We ran WC on Ag3BiSe4 (Pc) (remark: doubtful: it includes the strain energy of another functional's geometry) and found that its formation energy is 0.09 eV/atom.
We ran PET-OMAD-S (machine-learned potential) on YSc2Sb3 (I4/mmm, no. 139) (remark: without LO-TO splitting) and found that its highest zone-center phonon frequency is 206 cm-1.
We ran MACE-MPA-0 (machine-learned potential) on Sr2CoZnO2Te2 (P3m1, no. 156) and found that its bulk modulus is 47 GPa.
We ran HSE06 on Ga2BPAs2 (Imm2, no. 44) (ε_biax = +2% in the (001) plane) and found that its volume is 19.0 Å³/atom.
When Cd5BeS3Te3 (Cm) (-1.2% biaxial strain in the (001) plane) is calculated with HSE06, the calculated smallest direct gap is 1.638 eV.
We ran r²SCAN on TiAg (P4/mmm, no. 123) and found that its density of states within about 0.4 eV of the Fermi level is 1.175 states/eV per atom and its energy relative to the R-3m order is -68.00 meV/atom.
We ran PBEsol on Zn4ScAlO7 (P63/mmc, no. 194) and found that its formation energy is -2.21 eV/atom.
We ran MACE-MPA-0+D3(BJ) (machine-learned potential) on ordered GaSe0.25S0.75 (C2/m, no. 12) (C2/m-type order, 44% pairs of dissimilar atoms) and found that its energy relative to the Cm order is -2.444 meV/atom.
We ran PET-OMat-S (machine-learned potential) on Ba2GeTe3 (P-3m1, no. 164) and found that its bulk modulus is 33 GPa.
We ran PBEsol on RbBe4P3 (R-3m, no. 166) and found that its volume is 15.8 Å³/atom.
We ran PET-MAD-S 1.6 (machine-learned potential) on TiSi4C4Sn (Cm) and found that its bulk modulus is 104 GPa.
We ran rVV10 on C6H2F4 (P21/c, no. 14) and found that its mean electron effective mass is 2.46 m_e.
We ran sX-LDA on Cs2HfBr5I (I4mm, no. 107) (ε_biax = -2% in the (110) plane) and found that its calculated band gap is 3.17 eV.
When Rb2TeCl4Br2 (I4/mmm) (-1.6% uniaxial strain along [110]) is calculated with CHGNet 0.3.0 (machine-learned potential), the volume is 34.0 Å³/atom.
We ran r2SCAN+D3(BJ) on VBr2I (Ama2) (spins up-down-up-down) and found that its net magnetic moment is 0.00 μB/atom.
We ran LDA on AgCu3S2 (R-3m, no. 166) and found that its density of states within about 0.2 eV of the Fermi level is 0.092 states/eV per atom.
We ran r²SCAN on Na3CaYS4 (P-43m, no. 215) and found that its calculated band gap is 3.42 eV.
When ordered BaMgAl0.25Ga0.75 (I4mm, no. 107) (-0.75% strain applied along the [110] axis) is calculated with PBEsol, the calculated band gap is 0.00 eV.
We ran r²SCAN on Y3Co2Sn3 (C2/m, no. 12) and found that its lattice constant a is 16.48 Å, its lattice constant b is 4.355 Å, its lattice constant c is 5.042 Å, its density is 6.905 g/cm³, its mean distance to the nearest neighbour is 2.725 Å and its β of the conventional cell is 100.0 °.
We ran EAM (force field) on Mo2Co3Al (Cmmm) (at 4 GPa) (remark: doubtful: it relaxed to a cell whose proportions differ from the given one's by over 8%) and found that its volume is 13.2 Å³/atom.
We ran LAK on YAlCO (R-3m, no. 166) and found that its hole mass (harmonic mean over directions) is 0.415 m_e.
We ran SevenNet-l3i5 (machine-learned potential) on Mo3GeSi5 (I4mm, no. 107) and found that its elastic constant C44 is 103.0 GPa, its Poisson's ratio (Hill average) is 0.310, its longitudinal speed of sound in a polycrystal is 6.978 km/s, its transverse speed of sound in a polycrystal is 3.660 km/s and its elastic Debye temperature is 505.8 K.
We ran HSE06 on Pb3Hg2S3Te2 (I-4m2) (on the lattice of Cd3Hg2S3Te2) and found that its calculated smallest direct gap is 1.131 eV.
When Ru2Co5Ni (I4/mmm, no. 139) is calculated with PBEsol, the formation energy is 0.15 eV/atom.
We ran PBEsol+DMFT on CoAg (P21/m, no. 11) and found that its largest lasting moment of a d shell in the paramagnet is 1.388 μB, its largest instantaneous moment of a d shell is 1.774 μB and its mass enhancement of the quasiparticles is 4.869.
We ran HSE06 on Zr2S (P63/mmc) (at 5 GPa) and found that its calculated band gap is 0.00 eV.
When ordered Bi2S1.5Te1.5 (Cm, no. 8) (ε_biax = -1.5% in the (0001) plane) is calculated with LDA, the mean electron effective mass is 0.20 m_e.
When RuFeCoGa (F-43m, no. 216) is calculated with PBEsol+DMFT, the largest lasting moment of a d shell in the paramagnet is 2.590 μB and the largest instantaneous moment of a d shell is 2.808 μB.
We ran PBEsol0 on C3H5NTe2 (P-1) (at 1 GPa) and found that its calculated smallest direct gap is 3.467 eV.
When HoFe3B2 (P6/mmm, no. 191) is calculated with PBEsol+SOC, the largest spin moment on one atom is 3.511 μB and the largest orbital moment on one atom, in size is 3.172 μB.
We ran PBEsol+D3 on SiI3 (R-3, no. 148) and found that its hole mass (harmonic mean over directions) is 1.135 m_e.
We ran HISS on Zr2FeGaC (P4/mmm, no. 123) (remark: not the ground state) and found that its volume is 16.0 Å³/atom.